Simulation summary

crystal; space group; case; functional; remark; result
amorphous In-Ga-Zn oxide (In:Ga:Zn = 2:1:1); -; "In atom (bonded to 5 O; to 6 O without the defect; 2.29 Å from the defect) at an O vacancy (charge +2; the missing O was bonded to 2 In and 2 Zn; nearest metals Zn at 1.8 Å, Zn at 2.1 Å, In at 2.3 Å, In at 2.7 Å and Ga at 3.3 Å)"; r²SCAN; "such values missed their lab check, which had only other elements; a learned potential made the glass; includes a lasting rearrangement of the glass"; "¹¹⁵In quadrupolar coupling constant C_Q 198 MHz; η_Q 0.86"
BBr3* dissociation to BBr2* + Br* at the (321) surface of molybdenum; -; -; r2SCAN+rVV10//rev-vdW-DF2; "the same calculation in rev-vdW-DF2 missed its lab check; no saddle, as the path falls straight to the products; a reactant or product has no intact minimum; further bonds break past the saddle"; peak energy of the proposed reaction pathway with respect to the gaseous reactant -3.32 eV
C54 TiSi2(001) roughened by 0.25 monolayer of its own atoms on random lattice sites; -; mean of 2 samples, 157 Å² surface cell, with a the shortest axis and c the longest; r2SCAN + Boltzmann transport; "this method missed its lab check on pure metals; the bare face reconstructs in this cell; a lower electronic state was found but not used"; "surface diffuseness 1 − p (0 = fully specular) 0.723; resistivity size-effect coefficient per surface, Δρ × t, thick-film limit, average over current directions 11.88 μΩ cm nm; surface-scattering contribution to the resistivity–thickness product per surface, thick-film limit, current along [100] 12.96 μΩ cm nm; surface-scattering contribution to the resistivity–thickness product per surface, thick-film limit, current along [010] 10.80 μΩ cm nm"
HCOOH adsorbed on bare Ir(111); -; coverage 0.98 per nm², intact; rev-vdW-DF2; the same calculation in r2SCAN+rVV10 missed its lab check; adsorption energy, negative when adsorption is favourable -0.70 eV
an adlayer of CHC on Al-terminated Al3Ti(110); -; 1.4 nm² cell; rev-vdW-DF2; -; "surface work function at 0.7 adsorbates/nm² 4.20 eV; q_Bader per adsorbate (average, 0.7 nm⁻²) -2.92 e"
H-terminated Si(001)-(2×1); -; "reaction Si3H8(g) + H* → SiH3* + Si2H6(g) (exchange with a surface group; the molecule's Si atom gives one of its own H atoms to the leaving group, and takes the surface's) at a surface Ge atom next to Ge, slab model with a 2.36 nm² lateral cell"; transition-state theory on HSE06-D3(BJ)//r2SCAN+rVV10; not checked against measurements; "log10 of the gas-surface reaction rate in s⁻¹ per free site at a reactant gas pressure of 1 Torr and 400 °C -8.4; log10 of the gas-surface reaction rate in s⁻¹ per free site at a reactant gas pressure of 1 Torr and 600 °C -6.1; log10 of the gas-surface reaction rate in s⁻¹ per free site at a reactant gas pressure of 1 Torr and 800 °C -4.5; log10 of the gas-surface reaction rate in s⁻¹ per free site at a reactant gas pressure of 1 Torr and 1000 °C -3.5; log10 of the rate constant in s⁻¹ from the adsorbed state at 400 °C -1.1; log10 of the rate constant in s⁻¹ from the adsorbed state at 600 °C 2.2"
loss of one H atom from adsorbed CH3CHCH2 to the Co/Si-terminated CoSi2(110) surface, leaving CH2CHCH2* and H*; -; -; RPBE//rev-vdW-DF2; -; "energy barrier for the surface reaction from the adsorbed initial state 1.02 eV; transition-state level on the energy profile, with the gas-phase reactant as zero 0.41 eV"
Cu substituting for Co at the coincidence interface of Si-terminated CoSi2(111) with N-terminated WC-type TaN(0001); -; substituting on the most open Co site, one solute atom per 0.86 nm², matched at 7:12 surface cells, rotated by 10.9°, TaN strained by -2.2% and -2.2%; r²SCAN; "not checked against measurements; an idealized interface, with no sites tried inside the TaN; a lower structure may exist; the clean interface may be only metastable"; solute binding energy relative to a substitutional site in bulk CoSi2, negative if bound -0.01 eV
clean w-ZnO(10-10); -; reaction ZnCl2(N2H4)* + 2 H* (on O) → Zn vacancy holding 2 H + ZnCl2(N2H4)(g) at a top Zn atom (originally bonded to 3 O), periodic surface cell, 1.34 nm² in area; ωB97M-V//r2SCAN+rVV10; "not checked against measurements; a state may be metastable"; etch product desorption energy 3.82 eV
reaction CuO(g) → Cu(g) + O(g); -; -; r2SCAN-D4//ωB97X-D3(BJ); not checked against measurements; bond dissociation energy (BDE) at 0 K 3.16 eV
InAs; No. 216; (111) ISF, ε_zz = −3% (z ∥ plane normal), enthalpy at the corresponding fixed σ_zz; HSE06 on r2SCAN geometries; "not checked against measurements; the cell has little or no gap"; fault energy per unit area 34.0 mJ/m²
a-Si3N4 slab terminated by NH2 (4.3 nm⁻²) and NH (4.3 nm⁻²); -; "reaction N-H* + Hf(OiPr)4 → N-Hf(OiPr)3* + iPrOH (Hf(OiPr)4 = tetraisopropoxohafnium) at a full inhibitor layer of acetylacetone (enol) (bound by Hacac + NH2* → C5H7O2* + NH3; 3.4 per nm²), 1.16 nm² of surface per supercell"; ωB97M-V//r2SCAN+rVV10; "not checked against measurements; from a constrained structure, not a true saddle; its edge-sharing tetrahedra may be unusually reactive; one patch of a glass that a learned potential made; the slab has a lower form"; "energy of the transition state with respect to the separated reactants 3.88 eV; shift of the transition-state energy by the inhibitor, inhibited less uninhibited surface, each at its best site 5.10 eV"
the product complex of the gas-phase protolysis Ni(CH2CHCH2)2 + HCl → Ni(CH2CHCH2)Cl + CH3CHCH2; -; singlet; r2SCAN-D4//ωB97X-D3(BJ); not checked against measurements; H_rel (298 K, separated reactants as zero) -112.8 kJ mol⁻¹
(Zn, V)-codoped w-AlN with Zn on 8.33% and V on 4.17% of cation sites; -; σ = 0, single SQS configuration, Al42Zn4V2N48; LDA; the same calculation in HSE06 missed its lab check; calculated band gap (counting any defect levels) 1.48 eV
clean Si(001)-(2×1) with rebonded SB steps; -; reaction SiH2Cl2(g) → SiHCl2* + H* (dissociative adsorption) at two neighbouring rebonded atoms at a step's foot (bare Si and bare Si), slab model with a 4.73 nm² lateral cell; rev-vdW-DF2//r2SCAN+rVV10; "not checked against measurements; the steps were kept buckled, though a level form with spins is lower in some methods"; energy of adsorption before reaction, with negative values for bound states -0.63 eV
gas-phase reaction MnBr2 → MnBr + Br; -; -; CCSD(T)//PBE0-D3(BJ); -; bond-breaking enthalpy at 298 K 377.9 kJ mol⁻¹
the reaction CH3CH2CH3* → CH3CHCH3* + H* on Si-terminated tetragonal WSi2(112); -; -; rev-vdW-DF2; this method missed its lab check; "energy barrier for the surface reaction from the adsorbed initial state 1.35 eV; transition-state level on the energy profile, with the gas-phase reactant as zero 1.03 eV"
(Ca, Ti)-codoped w-GaN with Ca on 16.7% and Ti on 16.7% of cation sites; -; fully relaxed, single Ga32Ca8Ti8N48 SQS, single domain; r2SCAN+rVV10; not checked against measurements; "stress-form piezoelectric constant (e33) 1.16 C/m2; stress-form piezoelectric constant (e31) -0.47 C/m2; stress-form piezoelectric constant (e15) -0.27 C/m2; e31,f -1.00 C/m2"
lone Ni atom on unsupported monolayer 1H-MoS2 with one S vacancy on the upper face, under 4% in-plane biaxial tension; -; adatom arriving from the upper side, at its relaxed position; r2SCAN+rVV10; -; "Bader charge of Ni -0.02 e; Hirshfeld moment on Ni 0.00 μ_B; total magnetic moment 0 μ_B; shortest Ni-Mo distance 2.50 Å"
gaseous Mo(NCMe); -; name: (acetonitrile)molybdenum; ωB97M-V//ωB97X-D3(BJ); "a ground state's spin is unsure; spin-contaminated"; anion relaxation energy (E_relaxed − E_neutral geometry) 0.01 eV
amorphous SiO2 with 4.1 OH per nm²; -; "(cyclopentadienyl)tris(dimethylamido)hafnium adsorbed on a full inhibitor layer of 1,2,4-triazole (bound by triazole + OH* → C2H2N3* + H2O; 3.4 per nm²), less one molecule per cell,, 1.45 nm² cell"; r2SCAN+rVV10; "one patch of a glass that a learned potential made; the slab has a lower form"; "shortest distance from the molecule's Hf to an inhibitor's H 3.18 Å; Δz of the precursor's Hf from the undisturbed layer's top heavy atom, positive above it 1.7 Å; q_Bader of the adsorbed molecule 0.04 e"
BaIr2B2; No. 139; geometry optimized at the r²SCAN level; r2SCAN with spin–orbit coupling; -; average carrier speed at the Fermi level 5.73 ×10⁵ m/s
beta-Ga2O3; C2/m; C on O's site next to interstitial H, charge 0, spin 1/2, on the O site with 3 Ga at a mean 1.91 Å, about Cs symmetry, nucleus: O with 3 Ga at 1.84 to 1.94 Å, 3.0 Å from the atom with the most spin, mean of 2 alike; r2SCAN on HSE06 geometries; this charge is never the stable one; "quadrupolar coupling constant χ of oxygen-17 6.57 MHz; site spin magnetisation (Voronoi-cell integration) 0.015 electrons"
amorphous HfO2; -; one Kr atom, at one cell's lowest site, centred 0.35 Å from the nearest atom of the undisturbed glass, closest contact Kr to O 2.79 Å; PBE0-D3(BJ) on r2SCAN+rVV10 geometries; "not checked against measurements; a learned potential made the glass; bonds of the glass change"; solution energy (relative to the free gas, negative if bound) 2.13 eV